Calculated properties

According to LDA, 2D NbOBr₂ (monolayer, NbOI₂ prototype) (+1% equibiaxial strain, uniform 180° polarization switching, no cell relaxation) (remark: not checked against measurements) has a switching barrier of 5.88 meV per 8-atom cell.

According to HSE06 on r2SCAN+rVV10 geometries, 2D NbOCl₂ (monolayer, NbOI₂ prototype) (+4% equibiaxial strain, uniform 180° polarization switching, no cell relaxation) (remark: not checked against measurements; not at this method's own saddle) has a switching barrier of 239.52 meV per 8-atom cell.